Simulation summary

Q: What does r2SCAN give for Zr6Cr7 (C2/m)?
A: The mean energy of a set of vacancies is 2.21 eV.

Q: What does HSE06+D3 give for As2 Be1 K4 (R3̄m)?
A: The energy of formation is -0.48 eV per atom.

Task: estimate the HSE06 result for Au1 K3 Te1 (Pnma).
Answer: calculated band gap 2.41 eV

Task: estimate the r2SCAN result for Ag1 Bi1 Pd2 (Fm3̄m).
Answer: shear modulus 24 GPa and Young's modulus 68 GPa